DFT results

## gaseous TeCl(OEt), name: chloro(ethoxo)tellurium
ωB97M-V//ωB97X-D3(BJ) results
energy change on structural relaxation of the cation after vertical ionization: -0.26 eV
energy of the relaxed anion relative to the anion at the neutral geometry: -1.40 eV

## gaseous MoO2Me, name: methyldioxomolybdenum
ωB97M-V//ωB97X-D3(BJ) results
energy change on structural relaxation of the cation after vertical ionization: -0.30 eV